Within DFT (PBE), the (11-20) surface of CdHgSTe (space group P3m1) (8.7 Å film) is found to have a calculated energy band gap of 1.16 eV.
The (100) surface plane of LaTi₂TaO₈ (space group I4̄m2) (film thickness 3.5 Å) was studied in PW91, where its calculated energy band gap equals 2.79 eV.
Pb₃CdSn₂TeSe₅ (space group Cmmm) was studied in WC, where its calculated energy band gap equals 0.00 eV.
Within BLYP, a (112̄0) surface slab of CdS (cadmium(II) sulfide) (~8 Å thick, outermost S replaced by Se) is found to have a calculated energy band gap of 1.80 eV.
Within DFT (PBE), ordered Hf₀.₂₅Ti₀.₇₅N (space group C2/m) is found to have a calculated energy band gap of 0.00 eV.
SbI₃F₈ (space group P1̄) was studied in PBE0, where its calculated energy band gap equals 3.49 eV.
The (0001) surface of K3P (space group P63/mmc) (4.9 Å film) was studied in DFT (PBEsol), where its calculated energy band gap equals 0.37 eV.
A 2D form of ordered SnS₀.₅Se₀.₅ (space group P2₁/m) (thickness of 2 layers) was studied in HSE06@PBE, where its calculated energy band gap equals 1.09 eV.